formula & symmetry & theory & volume [Å³ per atom] \\
\hline
CsYIn2BrCl5 & P1 & HSE06 & 38.5 \\
orthorhombic Ga$_{2}$Al$_{2}$PAs$_{3}$ & Fmm2 & OFR2 & 22.0 \\